First-principles data

When the Ni-B pair (Ni on Cu's site and interstitial B) in Cu (space group Fm-3m) (108-site supercell, 4.03 Å apart, sharing 1 host neighbour, B beside 6 Cu) is calculated with r²SCAN, the relaxation volume change ΔV_rel on pairing is 0.0 Å^3, the maximum displacement d_max of the host atoms is 0.16 Å, the QTAIM atomic charge q(Ni) is -0.07 e, the d_min(Ni-Cu) is 2.44 Å, the Ni off-site displacement is 0.04 Å and the QTAIM atomic charge q(B) is -0.25 e.